HSE predicts that triclinic Sr3CaAl4O10 (space group #1) has a theoretical band-gap energy of 4.93 eV.
GGA-PBEsol gives K2NaP (space group P63mc) a theoretical band-gap energy of 0.24 eV.
mBEEF predicts that an ultrathin sheet of tetragonal Ti3Te2 (space group #139) (2L) has a theoretical band-gap energy of 0.00 eV.
B1WC predicts that indium antimonide has a theoretical band-gap energy of 0.28 eV. In experiments on InSb (F-43m), the band gap is 0.17 eV (ZnS type, 298 K).